DFT results

[HSE06+D3] AlPSiS (P3m1), ultrathin sheet, 3-layer stack: theoretical bandgap energy = 0.7 eV
[MN12-SX] LaSiO3F (P-62m): theoretical bandgap energy = 5.2 eV
[hybrid DFT (HSE06)] FeIr2Pt, (100) film, about 8 Å thick: theoretical bandgap energy = 0.0 eV
[PBEsol+DMFT] TaMn2S6 (C2/m), ultrathin sheet, 2-layer stack: theoretical bandgap energy = 0.0 eV
[HISS] Sr3In4Al2 (C2/m), (010) facet, t_film = 4.9 Å: theoretical bandgap energy = 0.0 eV
[DFT-PBEsol] OsAl, (110) thin film, about 11 Å thick, with ruthenium in place of the outermost osmium: theoretical bandgap energy = 0.0 eV
[PBEsol+U] GdSi (gadolinium monosilicide) (Pnma), (010) facet, t_film = 5.8 Å: theoretical bandgap energy = 0.0 eV
[DFT-PBEsol] Ba2SiO4 (barium orthosilicate) (P21/m): theoretical bandgap energy = 4.6 eV
[HISS] Hf2Mo3Si4 (P21/c), (100) facet, t_film = 12.5 Å: theoretical bandgap energy = 0.0 eV
[hybrid DFT (HSE06)] Fe6Ga (R-3m): theoretical bandgap energy = 0.0 eV
[hybrid DFT (HSE06)] Zr8Au (I4/mmm): theoretical bandgap energy = 0.0 eV
[HSEsol] alpha-tungsten monoboride: theoretical bandgap energy = 0.0 eV [experiment: band gap = 0 eV (a metal, no gap)]
[hybrid DFT (HSE06)] V7Ru5 (Cmmm), (010) facet, t_film = 12.6 Å: theoretical bandgap energy = 0.0 eV
[hybrid DFT (HSE06)] Mg4Pd2Ag3 (P-3m1), (10-10) facet, t_film = 15.6 Å: theoretical bandgap energy = 0.0 eV
[MS-PBEl] Ca4InSb (P4/mmm), (101) facet, t_film = 17.2 Å: theoretical bandgap energy = 0.0 eV
[hybrid DFT (HSE06)] LaIrSn (P-62m), (10-10) facet, t_film = 19.3 Å: theoretical bandgap energy = 0.0 eV
[r²SCAN+D4] In3SbTe6 (Pm): theoretical bandgap energy = 0.0 eV
[hybrid DFT (HSE06)] Y4PtIn3 (P4/mmm), (110) surface, 10.0 Å film: theoretical bandgap energy = 0.0 eV
[HSE12] D03 Ta3W (Fm-3m), (110) surface, 4.6 Å film: theoretical bandgap energy = 0.0 eV
[hybrid DFT (HSE06)] AgCuIn2S4 (I-42m): theoretical bandgap energy = 1.1 eV
[hybrid DFT (HSE06)] BiTeS (C2/m), (001) surface, 5.6 Å film: theoretical bandgap energy = 1.5 eV
[hybrid DFT (HSE06)] Ti4Nb3Pt2 (P-3m1): theoretical bandgap energy = 0.0 eV
[DFT (r2SCAN)] Mn2FeAs (F-43m), (110) facet, t_film = 4.0 Å: theoretical bandgap energy = 0.0 eV
[HSE03] TiTaB3 (Cmcm), (001) facet, t_film = 6.1 Å: theoretical bandgap energy = 0.0 eV